Computed values

Mg2Pb3S3Se2 (Imm2, no. 44) / LAK / calculated min. direct gap 1.341 eV
C2H10N2OTe3W (P21/c, no. 14) / HSE06+D3 / calculated min. direct gap 1.950 eV
InO3Sb (Pnma, no. 62) / WC / calculated min. direct gap 1.873 eV
YBO2Se (Cmc21), -1.2% uniaxial strain along [010] / SCAN / calculated min. direct gap 3.262 eV
CsH2Rb (P4/mmm, no. 123) / GW (G₀W₀@PBE) / calculated min. direct gap 4.841 eV
Cd6S2Se3Te (Pm, no. 6), +1.6% uniaxial strain along [001], other dimensions held / HSE06@PBE / calculated min. direct gap 1.005 eV
Ni2O7Y2 (Fd-3m, no. 227) / mBJ / calculated min. direct gap 1.397 eV
La2NbO8Ta (C2, no. 5), +1.6% biaxial strain in the (100) plane, other dimensions held / SCAN / calculated min. direct gap 4.471 eV
Be2Cd3SSe4 (I-4m2, no. 119) / DFT-HSE06 / calculated min. direct gap 2.044 eV
Al8As4GaInP6 (Pm, no. 6), +1.5% biaxial strain in the (001) plane, other dimensions held / evGW@r2SCAN / calculated min. direct gap 2.193 eV
Cl (Cmce, no. 64), at 6 GPa / r2SCAN+D3(BJ) / calculated min. direct gap 2.624 eV
C3S8 (P-1, no. 2), at 1 GPa / HSE06+D3(BJ) / calculated min. direct gap 2.505 eV
AlAsPTl (Cm, no. 8) / M06 / calculated min. direct gap 1.505 eV
NbO5V (P4/nmm, no. 129), on the lattice of NbPO5 / SCAN+rVV10 / calculated min. direct gap 2.199 eV
O6Pb2TiZr (P4/mmm, no. 123) / DFT-HSE06 / calculated min. direct gap 2.885 eV / median optical transition energy 7.099 eV
BeGeNa2O4 (I-4, no. 82) / DFT-HSE06 / calculated min. direct gap 5.834 eV / orientationally averaged effective hole mass (harmonic average) 1.925 mₑ
HfMgO3 (P4mm, no. 99) / DFT-HSE06 / calculated min. direct gap 3.935 eV
Al2As2Ga3N3 (C2, no. 5), +3% biaxial strain in the (001) plane, other dimensions held / DFT-HSE06 / calculated min. direct gap 1.686 eV / strain energy 23.44 meV/atom / average in-plane stress (tensile positive) 8.209 GPa
BiSe3Sn (R-3, no. 148), -1.6% biaxial strain in the (0001) plane / r2SCAN+D3(BJ) / calculated min. direct gap 0.403 eV
KLaTi2O6 (Amm2), on the lattice of KLaZr2O6 / DFT-PBEsol / calculated min. direct gap 2.932 eV
ZnB4O7 (Cmcm) / DD-r2SCANH / calculated min. direct gap 9.674 eV
InScN2 (P-3m1) / DFT-HSE06 / calculated min. direct gap 2.086 eV
Rb2Se5Si2 (C2/c, no. 15) / N12-SX / calculated min. direct gap 3.535 eV
Al2Br5Cl (Pm, no. 6) / HSE06+D3 / calculated min. direct gap 5.454 eV